DFT results

At the DFT (PBE) level, MgZnO2 (P3m1) (+1% biaxial strain in the (0001) plane) shows an E(ε) − E(0) of 1.557 meV atom⁻¹ and an average in-plane stress (σxx + σyy)/2 (tensile > 0) of 1.935 GPa.

At the PET-OMAD-S (machine-learned potential) level, ordered W0.5Mo0.5N (P3m1) (biaxial ε∥ = -0.5%, (10-10) plane) shows an E(ε) − E(0) of 0.917 meV atom⁻¹ and an average in-plane stress (σxx + σyy)/2 (tensile > 0) of -3.090 GPa.

At the PET-MAD-S 1.6 (machine-learned potential) level, high quartz (O2Si) (biaxial ε∥ = -2%, (11-20) plane) shows an E(ε) − E(0) of 6.933 meV atom⁻¹ and an average in-plane stress (σxx + σyy)/2 (tensile > 0) of -4.065 GPa.

According to PET-MAD-S 1.6 (machine-learned potential), GeSi3O8 (C2/m) (+2% uniaxial strain along [001], other dimensions held) has an E(ε) − E(0) of 3.998 meV atom⁻¹ and a uniaxial normal stress (compression negative) of 7.552 GPa.

According to DFT (PBEsol), β-CSi (+4.5% equibiaxial strain in (001), other strain components zero) has an E(ε) − E(0) of 62.72 meV atom⁻¹ and an average in-plane stress (σxx + σyy)/2 (tensile > 0) of 19.80 GPa.

At the PET-OMat-S (machine-learned potential) level, aluminum tantalum oxide (AlTaO4) (I41md) (biaxial ε∥ = -1.5%, (001) plane) shows an E(ε) − E(0) of 5.640 meV atom⁻¹ and an average in-plane stress (σxx + σyy)/2 (tensile > 0) of -5.751 GPa.

According to DFT (PBEsol), Ge3Si3N8 (Pm) (-2% biaxial strain in the (001) plane) has an E(ε) − E(0) of 11.19 meV atom⁻¹ and an average in-plane stress (σxx + σyy)/2 (tensile > 0) of -7.916 GPa.

According to PET-OMat-S (machine-learned potential), ruthenium palladium germanide (RuPdGe2) (Pmn21) (biaxial ε∥ = -1.5%, (100) plane) has an E(ε) − E(0) of 5.015 meV atom⁻¹ and an average in-plane stress (σxx + σyy)/2 (tensile > 0) of -3.320 GPa.

At the DFT (PBE) level, lutetium aluminum oxide (LuAlO3) (R3m) (biaxial ε∥ = -2%, (0001) plane) shows an E(ε) − E(0) of 7.572 meV atom⁻¹ and an average in-plane stress (σxx + σyy)/2 (tensile > 0) of -5.220 GPa.

At the DFT (PBEsol) level, copper indium aluminum oxide (Cu2InAlO4) (P-3m1) (+3% equibiaxial strain in (10-10), other strain components zero) (remark: doubtful) shows an E(ε) − E(0) of 24.60 meV atom⁻¹ and an average in-plane stress (σxx + σyy)/2 (tensile > 0) of 11.36 GPa.

According to rev-vdW-DF2, PbSSnTe (Pmn21) (biaxial ε∥ = -1%, (010) plane) has an E(ε) − E(0) of 1.634 meV atom⁻¹ and an average in-plane stress (σxx + σyy)/2 (tensile > 0) of -0.865 GPa.

At the PET-MAD-S 1.6 (machine-learned potential) level, ruthenium germanide (RuGe2) (Cmce) (+2% equibiaxial strain in (001), other strain components zero) shows an E(ε) − E(0) of 11.76 meV atom⁻¹ and an average in-plane stress (σxx + σyy)/2 (tensile > 0) of 5.674 GPa.

According to revPBE, wurtzite ZnS (P63mc) (-2.4% biaxial strain in the (11-20) plane) has an E(ε) − E(0) of 10.02 meV atom⁻¹.

At the DFT (PBE) level, Cu2AlGaO4 (P-3m1) (-1% biaxial strain in the (0001) plane) shows an E(ε) − E(0) of 2.607 meV atom⁻¹.

At the MACE-MPA-0 (machine-learned potential) level, CsCl-type AgZn (+0.75% uniaxial strain parallel to [110]) shows an E(ε) − E(0) of 0.114 meV atom⁻¹ and a uniaxial normal stress (compression negative) of 0.325 GPa.

At the PET-OMat-S (machine-learned potential) level, PbSSeSn (Pmm2) (+3.6% shear deformation between [100] and [010]) shows an E(ε) − E(0) of 1.459 meV atom⁻¹ and a σ_shear of 0.470 GPa.